DFT results

With PBEsol+DMFT, we obtain for PdGe (P213) a largest lasting moment of a d shell in the paramagnet of 0.022 μB, a largest instantaneous moment of a d shell of 0.758 μB and a mass enhancement of the quasiparticles of 1.016.
With r2SCAN, we obtain for cubic CaAgSb (F-43m) an energy of formation of -0.75 eV/atom.
Calculations on orthorhombic InGaS2Se (Cmc21) (-2.25% uniaxial strain along [010]) with LDA yield an energy relative to the unstrained cell of 1.419 meV/atom and a uniaxial stress, positive in tension of -0.952 GPa.
With PET-MAD-S 1.6 (machine-learned potential), we obtain for cubic ordered CsBa0.5Sr0.5F3 (Fm-3m) a volume of 23.6 Å³/atom.
Calculations on monoclinic TaWSe3S (Pm) with BEEF-vdW yield a density of states within about 0.4 eV of the Fermi level of 0.534 states/eV per atom.
With PET-OMAD-S (machine-learned potential), we obtain for monoclinic K2CdBr2Cl2 (C2/m) a lowest optical phonon at the zone centre (negative if imaginary) of 49.17 cm⁻¹.
Calculations on tetragonal Ca4AuCu (I422) (-1% biaxial strain in the (001) plane) with HSE06 yield a volume of 29.7 Å³/atom.
With HSE06, we obtain for orthorhombic PdSb2 (palladium diantimonide) (Pnnm) (-2.4% uniaxial strain along [010]) a calculated band gap of 0.00 eV. In the lab, unstrained PdSb2 (Pa-3) shows a band gap of 0 eV (a metal, no gap).
With r²SCAN+rVV10, we obtain for orthorhombic SrCaMgPAs (Cmc21) (at 1.5 GPa) a calculated band gap of 1.44 eV.
With PBEsol, we obtain for orthorhombic PtPd5GeSi2 (Amm2) a volume of 14.3 Å³/atom.
Calculations on orthorhombic MoRh2Zn (Pmmm) with optB86b-vdW yield an energy of formation of -0.24 eV/atom.
With r²SCAN+D4, we obtain for K2NiF4-type Ca2SiO4 (I4/mmm) (+2% biaxial strain in the (100) plane, other dimensions held) an energy relative to the unstrained cell of 10.41 meV/atom and a mean in-plane stress, positive in tension of 7.508 GPa.
With r²SCAN+D3(BJ)-ATM, we obtain for NaLi5H4At2 (C222) (remark: without LO-TO splitting) a top optical phonon of 896 cm-1.
With vdW-DF-cx, we obtain for orthorhombic Co5Si (Cmmm) (remark: doubtful: it includes the strain energy of another functional's geometry) an energy of formation of -0.20 eV/atom.
Calculations on hexagonal MgCdZnO3 (P63mc) with r2SCAN yield a lowest optical phonon at the zone centre (negative if imaginary) of 35.15 cm⁻¹, a mean lattice thermal conductivity at 300 K of 15.17 W/(m K), a lattice thermal conductivity across the c axis at 300 K of 18.72 W/(m K), a lattice thermal conductivity along the c axis at 300 K of 8.086 W/(m K) and a mean lattice thermal conductivity at 300 K with a single isotope of each element of 16.05 W/(m K).
With r2SCAN, we obtain for NbIr2Cu (P4/mmm) an energy of formation of -0.39 eV/atom.